Simulation summary

| Crystal | Space group | Case | Theory | Remark | Result |
|---|---|---|---|---|---|
| β-Si<sub>3</sub>N<sub>4</sub>(0001) surface with 6.0 NH<sub>2</sub> and 6.0 NH groups per nm² | - | surface N atom (bonded to 2 H and Si, and to N of the adsorbate; level with the adsorbate-free surface's top heavy atom) beside intact adsorbed NH, adsorption density 0.67 nm⁻² | r2SCAN on r2SCAN+rVV10 geometries | at best metastable, as a reacted form is lower | ground-state q<sub>Bader</sub>(N) -1.10 e; final-state Bader charge of N, including the core-hole charge -1.14 e |
| OH-terminated α-cristobalite SiO<sub>2</sub>(101) bearing 4.9 single Si–OH groups per square nanometer | - | Cl atom (in Cl2HMoOS; bonded to Mo; one of 2 alike) of the adsorbed product of the step O-MoOCl3* + H2S → O-MoOCl2(SH)* + HCl (earlier: MoOCl4 binds at O-H and loses Cl as HCl), adsorption density 0.61 nm⁻² | r2SCAN+rVV10 | the product may have lower forms | bond length d(Cl-Mo) 2.31 Å; vertical distance above the highest heavy atom of the adsorbate-free surface 3.1 Å |
| amorphous phase of In-Ga-Zn-O with 1:3:2 cation stoichiometry | - | O atom (bonded to 2 Ga and 1 Zn; 3.90 Å from the defect) at interstitial H (charge +1; as a hydroxyl; nearest metals Zn at 2.4 Å, Zn at 2.5 Å, Ga at 2.6 Å, Zn at 2.7 Å and In at 2.7 Å) | LAK on r2SCAN geometries | such values missed their lab check; a learned potential made the glass | ¹⁷O quadrupole coupling constant (C_Q) 4.87 MHz |
| H adsorbed on clean Si(111)-2×2 (adatom and rest-atom structure), 3.9 atoms/nm² | - | in-plane supercell area: 1.53 nm2 | r2SCAN+rVV10 | from a provisional projection | average H–Si ICOHP of added H bonded to 1 Si -6.01 eV; mean ICOBI per H–Si bond, added H with 1 Si neighbors 0.91 |
| aqueous equilibrium [Ni(C4H5O6)(H2O)4]⁺ + H2O ⇌ [Ni(C4H4O6)(H2O)5] + H⁺ | - | ligand, in any protonation state: L-tartrate | PBE0-D3(BJ)/SMD//B3LYP-D4 with 12 explicit outer waters | the same calculation in ωB97M-V/SMD missed its lab check; the method's mean absolute error on like measurements is 2.2 log units | acid dissociation constant (pKa) at 25 °C 3.4 |
| β-Ga2O3 (C2/m) with Sb on 4.17% of the Ga sites (1.6×10²¹ cm⁻³) | - | periodic array of neutral dopants, site beside 6 O, at the undoped r2SCAN lattice, site symmetry m, no spin-orbit coupling | TASK on r2SCAN geometries | not checked against measurements; another form is close in energy, and other methods may prefer it | computed mean energy of the Sb s level in the gap (above the valence band edge) 2.67 eV; computed bottom of the Sb s level in the gap (above the valence band edge) 2.48 eV; computed top of the Sb s level in the gap (above the valence band edge) 2.74 eV; filling of the Sb s level in the gap 100 %; share on Sb of the Sb s level in the gap 36 % |
| gas-phase ligand exchange Si(CH3)3(N(CH3)2) + Si2H6 → SiH(CH3)3 + CH3N(CH3)SiH2SiH3 | - | - | r2SCAN-D4//ωB97X-D3(BJ) | not checked against measurements | 298 K reaction enthalpy 16.4 kJ mol⁻¹ |
| pristine tungsten (110) substrate | - | Cl atom (bonded to 3 W of the surface; one of 2 alike) of reacted SiH2Cl2 (split into SiH2 (on W) and 2 × Cl (on W)), adsorption density 0.88 nm⁻² | r2SCAN ΔSCF on r2SCAN+rVV10 geometries | its lab check passed, but had no case like this; other products may be lower | Cl 2p3/2 binding energy (referenced to the Fermi level, calibrated to one measured line) 199.65 eV |
| isolated system of one neutral molybdenum atom and one neutral barium atom | - | lowest state found, a positive value means Ba is the positive end of the dipole | scalar-relativistic r2SCAN | - | net electric dipole at a pair distance of 2.4 Å 5.06 D; net electric dipole at a pair distance of 2.6 Å 3.43 D |
| gas-phase reaction AlBr3(OMe2) → AlBr3 + Me2O | - | - | ωB97M(2)//PBE0-D3(BJ) | this method missed its lab check | bond strength as the dissociation enthalpy at T = 298 K 131.5 kJ mol⁻¹ |
| a shorted capacitor of wurtzite AlN (0001) between IrAl(110) electrodes | - | 8 cation planes thick, CsCl-type IrAl strained to fit the film, abrupt single-domain model | PBEsol on r2SCAN+rVV10 geometries | the same calculation in r2SCAN+rVV10 missed its lab check; the electrode is strained by up to 5.8%; sensitive to the k-mesh; includes any change in the interface's bonding | switching-induced shift of the electron injection barrier (P away from minus toward the electrode) -0.01 eV |
| boron nitride | #216 | Sn substituting for B at the (111) coherent twin boundary, rotation twin, q = +1 | r²SCAN | not checked against measurements | dopant segregation energy at the site closest to the fault plane, taken from the side of the polar fault with the lower dopant energy, negative values meaning segregation is favored -0.195 eV; dopant segregation energy at the most favorable site near the fault, taken from the side of the polar fault with the lower dopant energy, negative values meaning segregation is favored -0.298 eV |
| slab model of the antipolar orthorhombic Pbca HfO<sub>2</sub> (001) surface (free-standing, 2 cation layers) | - | indices based on a 10.0 × 5.2 × 5.0 Å unit cell, bare surfaces | one-shot HSE06 on r2SCAN+rVV10 orbitals and geometries | not checked against measurements; the film left that phase as it relaxed, and what it became depends on the search | surface excess energy per unit area relative to the parent crystal, averaged over both sides 1.283 J/m2; relative energy ΔE referenced to monoclinic P21/c bulk 1098.7 meV per cation |
| clean (111) surface of copper | - | bis(ethylcyclopentadienyl)ruthenium adsorbed on a full inhibitor layer of 1-octanethiol (bound by OctSH → C8H17S* + ½ H2; 6.1 per nm²), less one molecule per cell,, 1.48 nm² periodic slab model | r2SCAN+rVV10 | not checked against measurements | molecular adsorption energy (negative if bound) -0.64 eV |
| neutral aqueous hydrolysis of GeCl<sub>2</sub>(OH)–OGeH<sub>3</sub> (a cluster mimicking GeO<sub>2</sub>) at the Ge–O bond | - | model with 3 extra explicit waters, reacting associatively in pure water | r2SCAN-D4/SMD//B3LYP-D4 | this method missed its lab check | overall free-energy barrier ΔG‡ (25 °C, largest climb from the reactants or any earlier minimum) 27.7 kJ mol⁻¹; log10 of the pseudo-first-order Eyring rate constant per bond in s⁻¹ at 25 °C in pure water 7.9 |
| amorphous Al<sub>2</sub>O<sub>3</sub> film surface with an areal OH density of 7.2/nm² | - | reaction [CHO2]* + Mo(CO)6 → [CHO2]Mo(CO)5* + CO at a full inhibitor layer of HCOOH (bound by HCOOH + OH* → CHO2* + H2O; 4.5 per nm²), 1.11 nm² periodic slab model | r2SCAN+rVV10 | one patch of a glass that a learned potential made; the slab has a lower form | Bader net atomic charge of the reacting O at the saddle point -1.25 e; Bader net atomic charge of the reacting Mo at the saddle point 1.49 e; Bader net atomic charge of the reacting C at the saddle point 1.10 e |
| the gas-phase dissociative ionization e⁻ + AlCl3(py) → AlCl2(py)⁺ + Cl + 2 e⁻ | - | py: pyridine | ωB97M-V//ωB97X-D3(BJ) | not checked against measurements | thermochemical threshold at 0 K 10.82 eV |
| borophosphosilicate glass (Si<sub>28</sub>B<sub>6</sub>P<sub>4</sub>O<sub>75</sub>, B:P:Si = 3:2:14) | - | reaction B-O + HF → B-F + H-O of one molecule with one B-O bond, single site picked for low TS energy, d(B–O) = 1.36 Å, attacked B coordination 3 O, leaving O coordination 1 B + 1 Si, ∠B–O–Si = 139° | r2SCAN+rVV10 | this method missed its lab check on reaction energies; the glass is a bond-switching model; the attacked bond doesn't fully break | net reaction energy E<sub>rxn</sub> (reference: molecule in vacuum and empty glass matrix, negative values favorable) -0.33 eV |
| Li-Si co-doped wurtzite AlN with 8.33% Li and 16.7% Si on the cation sites | - | cell and ions relaxed to zero stress, single Al<sub>36</sub>Si<sub>8</sub>Li<sub>4</sub>N<sub>48</sub> SQS cell | r2SCAN+rVV10 | - | CN_eff(Al) 3.9; average bond length of Al 1.879 Å; CN_eff(Si) 3.9; average bond length of Si 1.767 Å; CN_eff(Li) 3.9; average bond length of Li 1.993 Å |
| gaseous 1-C6H12 | - | name: 1-hexene | binary-encounter-Bethe (BEB) theory on Hartree-Fock orbitals with an ωB97M-V threshold | not checked against measurements | E(σ<sub>max</sub>) for electron-impact ionization 75 eV |
| bare Mo(110) | - | C atom (in C2H6In; bonded to 3 H and In) of the adsorbed product of the step InMe3 → InMe2* + Me*, coverage 0.89 per nm² | r2SCAN ΔSCF on r2SCAN+rVV10 geometries | not checked against measurements; the product may have lower forms | initial-state part of the C 1s shift (relative to C bonded to 3 H and In in gaseous InMe3, after adding the adsorbate-free surface's work function) 0.94 eV |
| AlCu | #12 | (110) face, outer planes as cut: Cu/Cu/Al/Cu at depths of 0.0/0.4/0.6/1.0 Å, axes: 12.1 × 4.1 × 6.9 Å | optB88-vdW//rev-vdW-DF2 | not checked against measurements | surface energy per unit area (at mid-range chemical potentials) 1.66 J/m2 |
| bare TiN(100) | - | reaction [C4H9S]* + HfCl4 → Cl* + [C4H9S]HfCl3 at a full inhibitor layer of butanethiol (bound by BuSH → C4H9S* + ½ H2; 5.6 per nm²), 1.78 nm² cell, gas at 10 Pa | transition-state theory on r2SCAN+rVV10 | not checked against measurements; from a constrained structure, not a true saddle; the reference layer relaxed to a lower form; the top may be a constrained point on the way into the layer; with estimated vibrations | log10 of the frequency factor for reaction of the adsorbed molecule in s⁻¹ at 250 °C 12.0; lg(k/s⁻¹) for the reaction starting from the adsorbed state, 250 °C -13.3 |
| gaseous ZnEt2(NHMe2) | - | name: (dimethylamine)diethylzinc | r2SCAN-D4//ωB97X-D3(BJ) | not checked against measurements | vertical IP 7.48 eV; adiabatic ionization energy 6.77 eV |
| gaseous TiH2F2 | - | name: difluorodihydridotitanium | ωB97M-V//ωB97X-D3(BJ) | not checked against measurements | vertical IP 12.08 eV; adiabatic ionisation potential (AIP) for forming the rearranged cation 8.06 eV; EA_vert 1.37 eV; adiabatic electron affinity 1.83 eV; anion vertical electron detachment energy (VEDE) 2.20 eV |
| breaking of the germanium–germanium bond in Ge(GeH<sub>3</sub>)(SiH<sub>3</sub>)(OH)-GeH<sub>3</sub> (a molecular model of SiGe) by the F⁻ ion in water | - | 1 M etchant, +3 explicit H2O, direct reaction, no adduct formed | PBE0-D3(BJ)/SMD//B3LYP-D4 | this method missed its lab check; the vibrations don't confirm a saddle | free energy of TS1 (forming Ge-F, breaking Ge-Ge) relative to isolated reactants at 25 °C 127.2 kJ mol⁻¹ |
| reaction Ta((CH3)3CN)(N(CH3)2)3* → Ta(N(CH3)2)3* + (CH3)3CN* on Si-terminated TaSi2(10-12) | - | - | optB88-vdW//rev-vdW-DF2 | this method puts whole depositions too far uphill | reaction energy E<sub>rxn</sub>, non-interacting separate adsorbates -1.23 eV |
| isolated Co adatom on one Pd layer pseudomorphic with Ru(0001) | - | - | transition-state theory on PBEsol with r2SCAN+rVV10's prefactor | not checked against measurements; the added element's arrangement is assumed; only a scale, as the barrier is under 3 kT | site-to-site jump frequency per path along the easiest direction at 100 °C 1.2e+11 s⁻¹; site-to-site jump frequency per path along the easiest direction at 250 °C 2.7e+11 s⁻¹; site-to-site jump frequency per path along the easiest direction at 400 °C 4.2e+11 s⁻¹ |
| NiAl(110) (clean surface) | - | B atom (in B2H5; bonded to 3 H and B, and to 2 Ni and Al of the surface) of reacted B2H6 (split into B2H5 (on Al and Ni) and H (on Ni)), adsorption density 1.08 nm⁻² | RPBE ΔSCF on r2SCAN+rVV10 geometries | its lab check passed, but had no case like this; other products may be lower | B 1s binding energy (referenced to the Fermi level, calibrated to one measured line) 189.51 eV |
| Ti at the Mo(110)/TaN(0001) coincidence interface with N-terminated WC-type TaN | - | A = 1.05 nm² per solute, coincidence lattice of 15:14 surface meshes, azimuthal rotation 0.4°, TaN strained by 1.4% and -0.7% | r²SCAN | this method missed its lab check; an idealized interface, with no sites tried inside the TaN; the fracture surfaces are metastable | Rice-Wang change in work of separation per solute atom, solute on the Mo fracture surface (negative if embrittling) 0.88 eV; change in work of separation per unit area (solute on the Mo fracture surface) 0.13 J/m2 |
| Rh(CH<sub>3</sub>CH(CH<sub>2</sub>)CH<sub>3</sub>)F<sub>2</sub>(ad) → RhF<sub>2</sub>(ad) + CH<sub>3</sub>CH(CH<sub>2</sub>)CH<sub>3</sub>(ad) on RhAl(110) (Al/Rh termination) | - | - | rev-vdW-DF2 | this method puts whole depositions too far uphill | reaction energy E<sub>rxn</sub>, non-interacting separate adsorbates 0.33 eV |
| rutile TiO2 with 2 Al for Ti and 1 O vacancy in 16 formula units | - | lowest arrangement found, (110) film strained 50% of the way to the lattice of RuO2, space group Cm, the ideal rutile cell's axes a ≤ b, single domain at 0 K and fixed strain | GGA-PBEsol | the same calculation in r2SCAN+rVV10 missed its lab check; the rutile cell can't hold a distortion that may lower it; for one orientation of the dopants; the cell is polar, so this may be a frozen ferroelectric's response; r2SCAN+rVV10 missed a lab check of how strain shifts anatase's soft mode; undoped rutile TiO2 comes out much too soft | polarisation response to a 1 MV/cm field normal to the film, in the more polarisable sense 7.87 μC/cm²; electrostatic energy density stored at 1 MV/cm in the dielectrically softer direction along the film normal 3.96 J/cm³ |